At the r²SCAN+D3(BJ)-ATM+SOC level, a substitutional Sb impurity at the Pd site in In7Pd3 (Im-3m) (1 out of 12) (remark: doubtful: it includes the strain energy of another functional's geometry) shows a substitution energy of 2.61 eV.

According to MS1, ZrRu3C (R-3m) has a density of states within about 0.4 eV of the Fermi level of 0.306 states/eV per atom.

According to optB88-vdW, ZrNbMo (Imma) (remark: doubtful: it includes the strain energy of another functional's geometry) has a formation energy of -0.08 eV per atom.

At the r2SCAN level, InRh8 (I4/mmm) shows a formation energy of -0.04 eV per atom.

According to HSE06, the (110) surface of AlRu3Nb2 (P4/mmm) (t_film = 6.6 Å) (remark: doubtful: it includes the strain energy of another functional's geometry) has a surface energy of 2.38 J/m².

According to vdW-DF2, Ir4La8Ba (C2/m) has a density of states within about 0.4 eV of the Fermi level of 0.937 states/eV per atom.

At the rVV10 level, an atomically thin sheet of V2Sn2PtSe10 (Cm) (2-layer stack) (remark: not the ground state; doubtful) shows a density of states within about 0.2 eV of the Fermi level of 0.467 states/eV per atom, a spin polarisation near the Fermi level of 17.88 % and a largest spin moment on one atom of 1.146 μB.

According to LDA, Pt4MoNb (Pmmm) has a calculated band gap of 0.00 eV.